| compound | symmetry | functional | modulus of rigidity (G) [GPa] | Young's modulus (Y) [GPa] |
|---|---|---|---|---|
| tetragonal RbIr$_2$Sb$_2$ | I4/mmm, no. 139 | r2SCAN+rVV10 | 32 | 79 |